Simulation summary

DFT-r2SCAN predicts that Cs2Ti5O11 (C2/m, no. 12) has a rigidity modulus of 24 GPa and a Young's modulus E of 62 GPa.